DFT results

Calculations on Au incorporated on the Al sublattice in alpha-Al2O3 (q = -2, Au relaxed off-site, no electron–phonon scattering, defect density 1e20 cm⁻³, isotropic average) with PBEsol (partly with r²SCAN force constants) + T-matrix and Boltzmann transport (remark: the same calculation in r2SCAN missed its lab check on dopants that give free carriers) yield a κ_L (300 K, defect mass perturbation only) of 25.7 W/mK.
With r²SCAN with half a core hole, we obtain for an O atom (neighbours Ga at 1.91 Å (which has 4 O), In at 2.14 Å (5 O), In at 2.14 Å (5 O); 2.58 Å from the defect) at an O vacancy (charge +2; the missing O was bonded to 3 In; nearest metals In at 2.1 Å, In at 2.2 Å, In at 2.6 Å, In at 2.7 Å and Zn at 3.6 Å) in In-Ga-Zn oxide (amorphous, 3:1:2 metal atomic ratio) (broadened by 1 eV, energy scale aligned to the experimental peak of ZnO) (remark: such values missed their lab check; a learned potential made the glass) an onset energy of the oxygen K-edge NEXAFS spectrum at the 0.25 Mb level of 531.68 eV, an O K-edge XAS centroid (528–548 eV) of 538.40 eV, a photon energy of the 1st of 3 absorption maxima at the oxygen K edge of 533.9 eV, an energy of the 2nd of 3 peaks in the O K-edge XANES of 536.7 eV and a position of the 3rd of 3 oxygen K-edge X-ray absorption peaks of 541.2 eV.
Calculations on one HCl molecule in low-density a-SiO2 (lowest-energy interstitial site of one cell, centre 3.22 Å from the nearest pristine host atom, shortest contact with the host H···O 1.97 Å) with rev-vdW-DF2 on r²SCAN+rVV10 geometries (remark: not checked against measurements; the glass is a bond-switching model) yield an E(host + dissolved gas) − E(host) − E(free gas) of -0.41 eV.
With HSE06 ΔSCF on r²SCAN+rVV10 geometries, we obtain for a C atom (in CF2; bonded to 2 F, and to 2 Si of the surface) of reacted CF2 (inserted into a surface Si-Si bond) on Cl/Si(100)-(2×1) (1 ML, one Cl per dimer atom) (0.85 nm⁻² coverage) (remark: other products may be lower) a C 1s binding energy (referenced to the vacuum level of the adsorbate-free surface, calibrated to one measured line) of 293.09 eV.
With HSE, we obtain for the O-site N dopant in low-density a-InGaZnO4 (5.24 g/cc) (site: O, original bonds: O–Ga 1.80 Å, O–Ga 1.87 Å, O–Zn 1.95 Å) (remark: a learned potential made the glass; not checked against measurements, and a related check on crystals missed; one site in one model) a ΔE_rxn of O vacancy filling (½N2 reference, charge 0 → -1, E_F = E_C, negative when favored) of 0.60 eV and a ΔE_rxn of O vacancy filling (½N2 reference, charge +2 → -1, E_F = E_C, negative when favored) of 0.72 eV.
Calculations on an O atom (bonded to 3 Ga and 1 Zn at 1.86 to 2.38 Å) in amorphous In-Ga-Zn oxide (In:Ga:Zn = 1:3:2) (defect-free, quenched sample 3) with LAK on r²SCAN geometries (remark: such values missed their lab check; a learned potential made the glass) yield a ¹⁷O quadrupole coupling constant (C_Q) of 3.10 MHz.
With HSE06-D3(BJ)//r²SCAN+rVV10, we obtain for the reaction [C2H3O2]* + Ru(chd)(CO)3 → [C2H3O2]Ru(chd)(CO)2* + CO (Ru(chd)(CO)3 = tricarbonyl(1,3-cyclohexadiene)ruthenium) at a full inhibitor layer of acetic acid (bound by AcOH + NH2* → C2H3O2* + NH3; 4.3 per nm²), less one molecule per cell, on amorphous Si3N4 with 4.3 NH2 and 4.3 NH per nm² (1.16 nm² cell) (remark: not checked against measurements; from a constrained structure, not a true saddle; its edge-sharing tetrahedra may be unusually reactive; one patch of a glass that a learned potential made; the slab has a lower form) an apparent barrier (transition state vs. separated reactants) of 1.20 eV and a transition-state energy relative to the adsorbed state of 1.95 eV.
Calculations on the aqueous cleavage of the Sb-O bond of Sb(OH)2-OSb(OH)2 (a cluster model of the native oxide of a III-V compound of Sb) by HF (3 additional explicit water molecules, 1 M etchant, associative mechanism) with r²SCAN-D4/SMD//B3LYP-D4 (remark: this method missed its lab check; the change with temperature is unreliable) yield a log10 of the per-bond transition state theory rate in s⁻¹ at 80 °C in 1 M etchant of 8.2.
Calculations on O incorporated on the P sublattice in zinc blende InP (charge 0, spin 1/2, about Td symmetry, nucleus: In with 4 P at 2.56 to 2.58 Å, 6.38 Å from the atom with the most spin, mean of 12 alike) with HSE yield a N↑ − N↓ in the atom's Voronoi cell of 0.008 electrons, a s-orbital spin population in the atom's PAW sphere of 0.003 electrons, a p-orbital spin population in the atom's PAW sphere of 0.004 electrons and a d-orbital spin population in the atom's PAW sphere of 0.001 electrons.
With HSE06 (partly with r²SCAN force constants) + T-matrix and Boltzmann transport, we obtain for interstitial Ta in cubic BAs (space group F-43m) (charge +1, no free-carrier scattering, 1e20 defects/cm³) (remark: the same calculation in r2SCAN missed its lab check on dopants that give free carriers; from a small supercell, whose images affect the defect strongly) a phonon thermal conductivity at 300 K including only the defect's force-constant perturbation and not its mass of 78.5 W/mK.
Calculations on a Ga atom (bonded to 4 O; 3.58 Å from the defect) at interstitial H (charge -1; as H on metal; nearest metals In at 1.9 Å, In at 2.1 Å, In at 3.0 Å, Zn at 3.3 Å and Ga at 3.6 Å) in In-Ga-Zn oxide (amorphous, 4:2:3 metal atomic ratio) with LAK on r²SCAN geometries (remark: such values missed their lab check; a learned potential made the glass; usually not the lowest form at this charge) yield a nuclear quadrupole coupling constant C_Q of ⁷¹Ga of 22.4 MHz.
Calculations on the reaction Ti(N(CH3)2)2(CH3)Cl* + H* → Ti(N(CH3)2)2Cl* + CH4* on Al-terminated γ-TiAl(110) with harmonic transition-state theory on RPBE//rev-vdW-DF2 yield a common logarithm of the rate constant of the forward reaction in s⁻¹ per site, at 200 °C and unit coverages of 1.5, a common logarithm of the rate constant of the forward reaction in s⁻¹ per site, at 300 °C and unit coverages of 3.7, a common logarithm of the rate constant of the forward reaction in s⁻¹ per site, at 400 °C and unit coverages of 5.2 and a log10 of the reverse rate constant in s⁻¹ at 300 °C, per site at unit coverages of -7.1.
Calculations on O_ad on the Si-terminated (112) facet of tetragonal MoSi2 with rev-vdW-DF2 (remark: this method missed its lab check) yield a formation energy referenced to gas-phase H2O and H2 of -0.89 eV.
Calculations on gaseous SnClBr2 (name: dibromochlorotin) with ωB97M-V//ωB97X-D3(BJ) (remark: not checked against measurements) yield an IP_vert of 9.27 eV, an adiabatic ionization potential of 8.38 eV, a vertical electron affinity of 3.29 eV, an AEA of 4.04 eV and an anion vertical detachment energy of 4.45 eV.
Calculations on an O vacancy holding two H in amorphous In-Ga-Zn oxide (In:Ga:Zn = 1:1:2) (mean over sites) with HSE06 (relaxed in HSE06) + transition-state theory with r²SCAN prefactors (remark: a learned potential made the glass; not checked against measurements; in r2SCAN it would probably ionise first at some sites) yield a log10 k_hop(100 °C) in s⁻¹, minimum-E_a H migration between metal cations, defect charge 0 of 1.3, a log10 k_hop(250 °C) in s⁻¹, minimum-E_a H migration between metal cations, defect charge 0 of 4.8 and a log10 k_hop(400 °C) in s⁻¹, minimum-E_a H migration between metal cations, defect charge 0 of 6.7.
Calculations on the symmetrical tilt grain boundary (40-43)[1-210] in hcp ruthenium with GGA-PBEsol (remark: not checked against measurements) yield an ideal work of separation of 5.18 J m⁻².
With HSE06 on r²SCAN geometries, we obtain for an O atom (bonded to 2 In and 1 Ga; 3.99 Å from the defect) at an O vacancy holding two H (charge 0; as two H on metals; the missing O was bonded to 1 In and 3 Zn; nearest metals Zn at 1.9 Å, Zn at 1.9 Å, In at 2.1 Å, Zn at 2.2 Å and In at 3.6 Å) in amorphous In-Ga-Zn oxide (In:Ga:Zn = 5:1:6) (remark: such values missed their lab check; a learned potential made the glass) a ¹⁷O quadrupole coupling constant (C_Q) of 2.80 MHz.
With PBE0-D3(BJ), we obtain for the gas-phase reaction AlMe2(SiMe3) → AlMe2 + SiMe3 (remark: not checked against measurements) a bond strength as the dissociation enthalpy at T = 298 K of 272.6 kJ/mol and a reaction entropy at 298 K and 1 bar of 146 J/(mol K).
Calculations on the gas-phase protolysis Ni(CH2CHCH2)Cp + HCOOH → Ni(HCOO)Cp + CH3CHCH2 with PW6B95-D3(BJ)//ωB97X-D3(BJ) (remark: the same calculation in ωB97M-V missed its lab check on transition metals' reaction enthalpies) yield a reaction enthalpy ΔH_r (298 K) of -54.0 kJ/mol.
Calculations on an ordered monolayer of the carboxylic acid C12H24O3 (R-COOH → RCOO* + H*, R = 11-hydroxyundecyl, H* on a surface anion) on bare Cu2O(111) with optB88-vdW on rev-vdW-DF2 geometries (remark: not checked against measurements; a non-stoichiometric surface may be more stable; a small difference, which magnifies errors; at one density or more, not every molecule is bonded to the surface; at one density or more, protons moved, so the layer isn't quite the equation's product; at one density or more, includes a rearrangement of the surface) yield an incremental reaction energy per added molecule (3.23 → 4.84 nm⁻², negative if exothermic) of -2.5 eV.
With HSE, we obtain for Be incorporated on the C sublattice in 4H-SiC (space group No. 186) (quasi-cubic C site, spin moment 1 μB in charge state -1 and 0 μB in charge state -2) (remark: the same atoms are lower as another defect; such values missed their lab check) an emission FWHM at 0 K for electron capture in charge state -1 of 0.40 eV and a luminescence band width at 0 K for capture of a hole by the defect with charge -2 of 0.40 eV.
Calculations on gaseous BiH2(iBu) with PBE0-D3(BJ) yield a permanent dipole moment of 1.23 D, a highest occupied molecular orbital (HOMO) energy of -6.87 eV, a computed HOMO–LUMO gap of 6.41 eV, a zero-point vibrational energy of 351.7 kJ/mol, a standard molar entropy S°_m(298 K) of 383 J/(mol K) and a harmonic wavenumber of the most intense infrared absorption of 1814 1/cm.
Calculations on MoOF3* on Mo(111) with detailed balance with unit sticking on optB88-vdW//rev-vdW-DF2 (remark: the same calculation in rev-vdW-DF2 missed its lab check on binding energies; some starts fell apart, so it may be short-lived) yield a log10(k_d/s⁻¹) for desorption at 200 °C of -39.7, a log10(k_d/s⁻¹) for desorption at 300 °C of -29.4 and a log10(k_d/s⁻¹) for desorption at 400 °C of -22.2.
Calculations on an In atom (bonded to 6 O; 3.87 Å from the defect) (the lower in coupling of 2 such) at an O vacancy holding two H (charge 0; as two H on metals; the missing O was bonded to 2 In and 2 Zn; nearest metals Zn at 2.0 Å, In at 2.1 Å, In at 2.2 Å, Zn at 2.5 Å and Zn at 3.4 Å) in In-Ga-Zn oxide (amorphous, 2:1:1 metal atomic ratio) with r²SCAN (remark: such values missed their lab check, which had only other elements; a learned potential made the glass) yield an indium-115 quadrupolar coupling C_Q of -84 MHz and an asymmetry η_Q of the quadrupole coupling tensor of 0.21.
Calculations on the gas-phase reaction HfCpCl3 + SiH3OH → Hf(OSiH3)Cl3 + CpH (second reactant: a molecular model of a lone silanol, in its smallest model; surface modeled: silica) with ωB97X-D3(BJ) yield a S(TS) − S(separated reactants) at 298 K and 1 bar on the singlet spin surface of -177.7 J/(mol K) and a ZPE contribution to ΔH‡ relative to the separated reactants on the singlet surface of -10.1 kJ/mol.
With r²SCAN+rVV10, we obtain for a shorted HfO2-based FeCAP (Pca21 phase, (111) orientation) with Rh(111) electrodes (6 cation layers thick, fcc Rh strained to match the film, abrupt interfaces, single domain, polarization referenced to cubic fluorite) (remark: this method missed its lab check; includes any change in the interface's bonding) an electron barrier with polarization pointing away from the electrode minus that with it pointing toward the electrode of -0.10 eV, an n-type Schottky barrier shift for P away from the electrode relative to P toward it, rescaled to a thick ferroelectric layer of -0.10 eV and a λ_eff of -0.013 Å.
With LAK on r²SCAN geometries, we obtain for an In atom (neighbours O at 2.04, 2.05, 2.10, 2.24 and 2.32 Å; nearest metal In at 3.06 Å; 2.05 Å from the defect) at an O vacancy (charge +2; the missing O was bonded to 2 In and 1 Ga; nearest metals In at 2.0 Å, In at 2.2 Å, Ga at 2.3 Å, In at 3.6 Å and Zn at 3.8 Å) in In-Ga-Zn oxide (amorphous, 10:1:1 metal atomic ratio) (remark: such values missed their lab check, which had only other elements; a learned potential made the glass; includes a lasting rearrangement of the glass) an indium-115 quadrupolar coupling C_Q of -245 MHz and an asymmetry η_Q of the quadrupole coupling tensor of 0.63.
Calculations on Ti2SnC MAX phase (space group P63/mmc) with r²SCAN + spin-orbit coupling + Boltzmann transport (remark: the same calculation in r2SCAN missed its lab check) yield a ρ_ph along the a axis at 373 K of 14.9 μΩ-cm, an electrical resistivity due to phonon scattering at 373 K, current along c of 38.9 μΩ-cm and a directionally averaged electron-phonon resistivity at 373 K of 18.8 μΩ-cm.
Calculations on gaseous IrI3 (name: iridium triiodide) with ωB97M-V//ωB97X-D3(BJ) (remark: a ground state's spin is unsure) yield an Ir 5d contribution to the orbital from which the electron is removed in vertical ionisation of 52 %, an I 5p contribution to the orbital from which the electron is removed in vertical ionisation of 48 % and an RMS radius of the orbital vacated by vertical ionization of 2.1 Å.
With r²SCAN, we obtain for an In atom (bonded to 6 O; 3.40 Å from the defect) at an O vacancy (charge +2; the missing O was bonded to 3 In; nearest metals In at 2.1 Å, In at 2.6 Å, In at 3.4 Å, In at 3.5 Å and In at 3.5 Å) in non-crystalline In-Zn oxide of metal composition In:Zn = 2:1 (remark: not checked against measurements; a learned potential made the glass; without the cell's charged background, about 0.2 eV higher per unit of positive charge; with the core hole its sign may differ) an initial-state In 1s core-level shift (CLS) from the mean In binding energy in the defect-free film of 0.00 eV and a defect-induced initial-state shift in the In 1s binding energy of the same atom of 0.31 eV.
With r²SCAN+rVV10, we obtain for polar orthorhombic (Pca21) Hf0.5Zr0.5O2 with Ba on 3.12% of the cation sites and compensating vacancies on 1.56% of the O sites ((111) film at -2% biaxial strain, one quasi-random Zr16Hf15BaO63 cell, single domain, axis 1 the long one and 3 along the polarization as counted from fluorite) a clamped-ion term e33^(0) of 0.59 C m⁻², an internal-strain contribution to the piezoelectric constant e33 of -2.72 C m⁻² and a clamped-ion component C33 of the elastic tensor of 444 GPa.
Calculations on the aq. reaction producing SiF3(OH) + Si(OH)4 from H2O + Si(OH)3(OSiF3) (in pure water, 1 M undissociated molecules, continuum solvation only) with ωB97M-V/SMD//B3LYP-D4 (remark: checked against only a few measurements) yield a free energy of reaction ΔG_r (T = 25 °C) of -0.7 kJ/mol and a ΔE_rxn (electronic) of 16.5 kJ/mol.